{"compound": "ordered Hf₀.₅Zr₀.₅C", "space_group": "P4/mmm, #123", "system": "(1 1 0) slab, thickness t = 11.5 Å", "method": "PBE+SOC", "work function [eV]": 4.02}
{"compound": "indium", "space_group": "I4/mmm, #139", "system": "(1 0 1) slab, thickness t = 10.8 Å", "observed": "In (tetragonal, I4/mmm): work function 4.12 eV", "method": "GGA-PBE", "work function [eV]": 3.55}
{"compound": "chromium monosilicide", "space_group": "P2₁3, #198", "system": "(0 0 1) slab, thickness t = 4.5 Å", "observed": "CrSi (P213): work function 3.47 eV (298 K)", "method": "r²SCAN", "remark": "doubtful", "work function [eV]": 4.65}
{"compound": "CrB-type nickel monoboride", "system": "(0 0 1) slab, thickness t = 8.9 Å", "method": "GGA-PBEsol", "work function [eV]": 5.29}